With LDA, we obtain for a two-dimensional structure of boron phosphide (BP) [P63/mmc, no. 194] (layer number N = 1) a cleavage energy Ecl of 0.18 J m-2.
Calculations on a two-dimensional structure of Hf3SSe7Zr [Cm, no. 8] (layer number N = 1) with PET-MAD-S 1.6+D3(BJ) (machine-learned potential) yield a cleavage energy Ecl of 0.33 J m-2.